Calculated properties

According to PET-OMAD-S (machine-learned potential), CsHf2N3 (P-3m1) has an enthalpy of formation of -1.45 eV per atom.

At the optPBE-vdW level, CoMnO3 (R-3) shows an enthalpy of formation of -1.59 eV per atom.